DFT results

DFT-PBEsol run on MoSe2, sheet, +1% uniaxial strain along a shortest lattice vector finished: valence band maximum below the vacuum level = 5.38 eV
DFT-PBE run on ordered SnS₀.₅Se₀.₅, two-dimensional crystal, lattice fixed to that of Pb₂SSe (remark: doubtful: the k-points may have missed a band edge, or a crossing of bands) finished: valence band maximum below the vacuum level = 4.83 eV
DFT-r2SCAN run on ordered AlSe₀.₅S₀.₅, two-dimensional crystal finished: valence band maximum below the vacuum level = 6.21 eV
PW91 run on SbAsN₂, two-dimensional crystal, biaxial strain ε_∥ = +2.25% finished: valence band maximum below the vacuum level = 4.89 eV